Simulation summary

A two-dimensional (2D) nanosheet of ZrHfN2Cl2 (R3m) (2L) was studied in PBE+D3(BJ), where its electron affinity equals 4.56 eV.